{"compound": "Si₂CGe", "space_group": "No. 156", "system": "B substitutional on C (B_C) (site 2 of 2), x_B = 12.5%", "method": "DFT-r2SCAN", "lattice parameter a [Å]": 3.467, "c-axis lattice parameter [Å]": 11.79, "average distance from the dopant site to its 4 nearest neighbors [Å]": 2.055, "per-atom volume change ΔV/V0 [%]": 0.571}
{"compound": "Hf₂W₂AlC₃", "space_group": "No. 164", "system": "neutral W-on-Hf antisite defect (W_Hf) (3-fold site), 48 atoms/cell", "method": "DFT-PBE", "density of states within about 0.4 eV of the Fermi energy [states/eV per atom]": 0.367}
{"compound": "corundum (aluminium oxide)", "method": "DFT-PBEsol", "calculated Eg [eV]": 5.99, "lab value": "band gap = 8.8 eV (α, 300 K)"}
{"compound": "Co₃NiFe₈", "space_group": "No. 221", "system": "In substitutional on Fe (In_Fe), 1-in-16 replacement", "method": "PET-OMat-S (machine-learned potential)", "substitutional energy [eV]": -0.29}
{"compound": "IrCuAl4", "space_group": "I422", "system": "neutral B interstitial, 24-atom cell, from the pure elements", "method": "DFT-PBE", "ΔEf [eV]": 0.78}
{"compound": "CSi2", "space_group": "Imm2", "system": "(100) surface, 6.4 Å film", "method": "DFT-PBE", "EA [eV]": 4.85}
{"compound": "In₃Se₂S", "system": "ultrathin sheet", "method": "SCAN", "remark": "doubtful", "ionisation energy [eV]": 6.24}
{"compound": "WMo₂CrN₄", "space_group": "No. 164", "system": "(112̄0) face, 7.0 Å slab", "method": "DFT-r2SCAN", "remark": "doubtful", "density of states within about 0.2 eV of the Fermi energy [states/eV per atom]": 0.608}